First-principles data

clean (110) facet of W, inhibitor layer of (dimethylamino)dimethyl(3,3,3-trifluoropropyl)silane (bound by SiMe2(C2H4CF3)(NMe2) → SiC6H13NF3* + CH3*), 1.48 nm² cell, 0.7 molecules per nm² | r2SCAN+rVV10 (remark: this form may be reached only by further steps) | van der Waals surface coverage 0.46 | diameter of the largest opening between the molecules 6.1 angstrom | mean h_top of the molecules, measured from the surface 5.0 angstrom
amorphous HfO2 with 6.7 OH per nm², reaction [C6H6N]* + GaMe3 → Me* + [C6H6N]GaMe2 (GaMe3 = trimethylgallium) at a full inhibitor layer of aniline (bound by aniline + OH* → C6H6N* + H2O; 4.2 per nm²), 1.19 nm² cell | optB88-vdW//r2SCAN+rVV10 (remark: not checked against measurements; from a constrained structure, not a true saddle; one patch of a glass that a learned potential made) | saddle-point energy relative to the isolated reactants 1.15 eV | activation energy E_a referenced to the adsorbed state 1.80 eV